First-principles data

HSE06 run on gallium(III) phosphide, Tc-for-Ga substitution, charge -1, spin 1/2, about C3v symmetry, nucleus: P with 1 Tc at 2.33 Å and 3 Ga at 2.34 Å, 2.33 Å from the atom with the most spin (remark: the isotropic part lacks core polarization) finished: ³¹P isotropic hyperfine interaction a_iso = 40.3 MHz, b(³¹P) (A∥ = a + 2b) = 12.9 MHz
DD-PBE0 on HSE06 geometries run on zinc-blende InP (F-43m), In on P's site, charge +3, spin 1/2, about Cs symmetry, nucleus: P with 4 In at 2.56 to 2.60 Å, 3.31 Å from the atom with the most spin, mean of 2 alike (remark: this charge is never the stable one; the isotropic part lacks core polarization) finished: ³¹P isotropic hyperfine interaction a_iso = 108 MHz, b(³¹P) (A∥ = a + 2b) = 24.9 MHz